Calculated properties

Within rev-vdW-DF2//r2SCAN+rVV10, the reaction SnH4(g) → SnH3* + H* (dissociative adsorption; SnH3 goes to the Si adatom and H to the Si rest atom) at an adatom and the nearest rest atom (bare Si and bare Si) on clean Si(111)-2×2 with adatoms (1.54 nm² cell) (remark: r2SCAN+rVV10 missed its lab check on barriers; a barrierless path may exist; a lower path may exist) is found to have an energy barrier measured from the adsorbed state of 0.13 eV, an apparent activation energy (TS relative to the separated reactants) of -0.15 eV and a maximum uphill energy along the reaction pathway, from any state to any later one of 0.13 eV.

Within RPBE//rev-vdW-DF2, the reaction BH2I* → BHI* + H* on Cu(111) (remark: only an estimate, as no saddle converged; a reactant or product has no intact minimum) is found to have an E_TS relative to the gas-phase reactant of 0.16 eV.

Within LAK on r2SCAN geometries, InGaZnO4 (R3m) with Ti on 6.25% of the Ga sites (7.7×10²⁰ cm⁻³) (crystal with Ga and Zn in separate layers, periodic array of neutral dopants, at the undoped r2SCAN lattice, no spin-orbit coupling) (remark: not checked against measurements) is found to have a Fermi energy referenced to the CBM (RBA, dopant-free host, same electron density) of 0.971 eV and a rigid-band density of states at the Fermi level of the undoped host at the same electron concentration of 1.5e+21 per eV per cm³.

Within r2SCAN, an O atom (bonded to 2 Ga and 1 Zn; 3.14 Å from the defect) at interstitial H (charge -1; as H on metal; nearest metals In at 1.9 Å, In at 2.0 Å, Ga at 2.7 Å, Ga at 2.8 Å and Zn at 3.0 Å) in a-InGaZnO4 model prepared by cooling at 3 K/ps (remark: such values missed their lab check; a learned potential made the glass; usually not the lowest form at this charge) is found to have a NQCC C_Q for ¹⁷O of 5.43 MHz and an asymmetry parameter η of the electric field gradient tensor of 0.49.

A surface Ti atom (bonded to 5 N, and to O of the adsorbate; 0.2 Å above the adsorbate-free surface's top heavy atom) beside the adsorbed product of the step MoO2Cl2 → MoO2Cl* + Cl* on clean TiN(100) surface (at a coverage of 0.86/nm²) was studied in r2SCAN+rVV10 (remark: the product may have lower forms), where its smallest bonded Ti–N distance equals 2.12 Å, its Ti-N bond length (max) equals 2.30 Å and its d(Ti–O_ads) equals 1.89 Å.

A Si atom (bonded to N and 3 C) of intact adsorbed SiMe3(NMe2) on uncovered (110) face of molybdenum (at a coverage of 0.89/nm²) was studied in PBEsol ΔSCF on r2SCAN+rVV10 geometries (remark: its lab check passed, but had no case like this; at best metastable, as a reacted form is lower; the hole is probably overscreened in this small cell), where its binding energy of the Si 2p3/2 photoemission line (zero at the Fermi level, calibrated using one measured line) equals 101.31 eV.

Within B2GP-PLYP-D3(BJ)//ωB97X-D3(BJ), the gas-phase electron-impact dissociative ionization FeOCl2 + e⁻ → Cl⁺ + FeOCl + 2e⁻ (remark: not checked against measurements; the double hybrid and the other functionals disagree; spin-contaminated; a ground state's spin is unsure) is found to have a thermochemical threshold E_th(0 K) of 14.17 eV.

Within r2SCAN-D4//ωB97X-D3(BJ), the gas-phase ligand-exchange reaction TiI4 + BCl3 → TiClI3 + BCl2I (remark: not checked against measurements) is found to have a TS enthalpy at 298 K relative to separated reactants (singlet pathway, step 2 of 2) of 59.8 kJ mol⁻¹.

Within HSE06 on r2SCAN geometries, an O atom (neighbours Ga at 1.78 Å (which has 3 O), Ga at 1.91 Å (4 O), Ga at 2.11 Å (5 O); 2.77 Å from the defect) at an O vacancy holding two H (charge +1; as H2; the missing O was bonded to 1 In and 2 Ga; nearest metals Ga at 1.9 Å, Ga at 2.2 Å, In at 2.4 Å, Ga at 3.3 Å and Ga at 3.6 Å) in amorphous In-Ga oxide (In:Ga = 1:5) (remark: not checked against measurements; a learned potential made the glass; this form is never the stable one in HSE06) is found to have an oxygen-17 isotropic hyperfine coupling (HFC) of -15.6 MHz, a ¹⁷O hyperfine principal value (smallest in magnitude) of -9.7 MHz, a ¹⁷O HFC tensor principal value of intermediate magnitude of -9.9 MHz and a ¹⁷O HFC tensor principal value of greatest magnitude of -27.2 MHz.

atomic H adsorbed on Al/Sc-terminated Al3Sc(111) precovered with 10.3 H per nm² (1.16 nm² cell) was studied in optB88-vdW//rev-vdW-DF2 (remark: the same calculation in rev-vdW-DF2 missed its lab check on clean surfaces), where its formation energy with H2(g) as the reference state equals -0.16 eV and its adsorption energy penalty vs. the clean surface (positive = weaker binding) equals 0.28 eV.

a cyclopentadienyl (Cp) adlayer on Ir(211) (A = 1.82 nm²) was studied in rev-vdW-DF2, where its φ (coverage 0.5 nm⁻²) equals 5.01 eV, its adsorbate Bader charge, averaged over the adlayer, at 0.5 adsorbates/nm² equals -0.11 e, its φ (coverage 1.1 nm⁻²) equals 4.58 eV, its adsorbate Bader charge, averaged over the adlayer, at 1.1 adsorbates/nm² equals -0.14 e, its φ (coverage 1.6 nm⁻²) equals 4.24 eV and its adsorbate Bader charge, averaged over the adlayer, at 1.6 adsorbates/nm² equals -0.16 e.

gas-phase silyl group transfer between RhCl(CO)2 and SiH4 producing Rh(SiH3)(CO)2 and HCl was studied in PBE0-D3(BJ)//ωB97X-D3(BJ) (remark: not checked against measurements; the saddle lies below the separated products), where its ΔH‡(298 K) relative to separated reactants on the singlet surface equals -4.4 kJ mol⁻¹.

Within ωB97M-V//r2SCAN+rVV10, the reaction O-H* + Si2H6 → O-SiH3* + SiH4 (first ligand exchange) on hydroxylated α-cristobalite SiO2(101) with 4.9 single silanols per nm² (surface supercell of 1.63 nm²) (remark: not checked against measurements) is found to have a reactant adsorption energy (negative if bound) of -0.39 eV, a net reaction energy including product desorption, from separated reactants to separated products of -1.11 eV, an E(adsorbed products) − E(separated reactants), before desorption of -1.38 eV and a desorption energy of the gaseous product of 0.26 eV.

monoclinic (P21/c) ZrO2 in which Ce takes 12.5% of the metal sites by successively filling neighbouring metal planes normal to the a axis of the polar structure (Zr28Ce4O64 cell at its equilibrium lattice parameters) was studied in r2SCAN+rVV10, where its shortest pseudocubic lattice parameter equals 5.181 Å, its intermediate axis length of the pseudocubic unit cell equals 5.270 Å and its longest pseudocubic lattice parameter equals 5.319 Å.

Within CCSD(T)//PBE0-D3(BJ), the gas-phase reaction ZnH(SH) → Zn + H2S (remark: not checked against measurements) is found to have a ΔH(298 K) of reaction of 76.7 kJ mol⁻¹.

*MoO(OH)Br2 → *MoO2Br2 + *H on t-MoSi2(112) (tetragonal phase, Si-terminated) was studied in rev-vdW-DF2 (remark: this method puts whole depositions too far uphill; the surface itself rearranges), where its reaction energy for separately adsorbed reactants and products equals -0.17 eV.

Vac_As in gallium monoarsenide (GaAs) (overall spin moment 1 μB when the defect charge is 0, 0 μB when it is -1) was studied in HSE06 (remark: one charge is never the lowest (negative U); such values missed their lab check), where its reorganisation energy λ for q = 0, starting at the q = -1 equilibrium geometry equals 0.43 eV and its reorganisation energy λ for q = -1, starting at the q = 0 equilibrium geometry equals 0.70 eV.

A Ga atom (bonded to 5 O at 1.87 to 2.06 Å) in amorphous ternary oxide containing indium and gallium in a mole ratio of 1 to 1 (defect-free, melt-quenched sample 1) was studied in LAK on r2SCAN geometries (remark: such values missed their lab check; a learned potential made the glass), where its C_Q(⁷¹Ga) equals 14.0 MHz.

gas-phase elimination of atomic chlorine from NiFCl⁺ yielding NiF⁺ was studied in ωB97M-V//ωB97X-D3(BJ) (remark: not checked against measurements; a ground state's spin is unsure), where its dissociation energy (T = 0 K) equals 1.66 eV.

Within HSE06, interstitial H in amorphous In-Zn oxide (In:Zn = 1:3) (153-atom sample no. 2) (remark: a learned potential made the glass; the activation energy is too high, to judge by measurements) is found to have a long-range diffusion barrier relative to the most stable site, q = +1 of 1.53 eV.

Within r2SCAN, wurtzite GaN with 4.17% Mg on the cation sublattice and 4.17% O on the anion sublattice (zero stress, one Ga46Mg2N46O2 special quasirandom structure (SQS)) (remark: the same calculation in HSE06 missed its lab check) is found to have a calculated bandgap (counting any defect levels) of 2.29 eV.

gaseous NiOCl⁺ (rearranged, cation of: chlorooxonickel) was studied in ωB97M-V//ωB97X-D3(BJ) (remark: spin-contaminated; lacks the spin-orbit correction), where its ground-state spin multiplicity (2S + 1) equals 1.

Within HSE06 ΔSCF on r2SCAN+rVV10 geometries, an O atom (bonded to Mo, and to Al of the surface) of intact adsorbed MoO2Cl2 on clean AlN(10-10) surface (at a coverage of 1.08/nm²) (remark: its lab check passed, but had no case like this; partly dissociated, with a bond stretched by over 18%; at best metastable, as a reacted form is lower; less sure, as electrons probably drifted into a level that the hole pulls down) is found to have an O 1s core-electron binding energy (CEBE) from the adsorbate-free substrate's vacuum level on a scale anchored to one measured line of 536.25 eV.

P42/nmc tetragonal ZrO2 containing 6.25% lanthanum and 6.25% niobium on the metal sites (Zr28La2Nb2O64 SQS supercell, one configuration, matched to the polar phase's (001) plane at -2% biaxial strain, own lowest-energy orientation) was studied in LDA (remark: not checked against measurements), where its shortest pseudocubic lattice parameter equals 4.951 Å, its intermediate axis length of the pseudocubic unit cell equals 5.126 Å and its longest pseudocubic lattice parameter equals 5.142 Å.